Calculated properties

r2SCAN+SOC run on C4H14CaN2O7 (space group P-1, No. 2), holes finished: peak relaxation-time-normalized power factor at 300 K = 12 ×10¹⁰ W/(m K² s), peak relaxation-time-normalized power factor at 600 K = 15 ×10¹⁰ W/(m K² s), peak relaxation-time-normalized power factor at 900 K = 16 ×10¹⁰ W/(m K² s)
HSE06+SOC run on Sr3Sc2O6 (space group I4/mmm), electrons finished: peak relaxation-time-normalized power factor at 300 K = 6.0 ×10¹⁰ W/(m K² s), peak relaxation-time-normalized power factor at 600 K = 12 ×10¹⁰ W/(m K² s), peak relaxation-time-normalized power factor at 900 K = 18 ×10¹⁰ W/(m K² s)
r2SCAN+SOC run on Ag4CdSi2S7 (space group Cc), electrons finished: peak relaxation-time-normalized power factor at 300 K = 2.0 ×10¹⁰ W/(m K² s), peak relaxation-time-normalized power factor at 600 K = 5.4 ×10¹⁰ W/(m K² s), peak relaxation-time-normalized power factor at 900 K = 9.3 ×10¹⁰ W/(m K² s)
HSE06+SOC run on Na2ZnAlF7 (space group Imma, No. 74), holes finished: peak relaxation-time-normalized power factor at 300 K = 9.4 ×10¹⁰ W/(m K² s), peak relaxation-time-normalized power factor at 600 K = 17 ×10¹⁰ W/(m K² s), peak relaxation-time-normalized power factor at 900 K = 19 ×10¹⁰ W/(m K² s)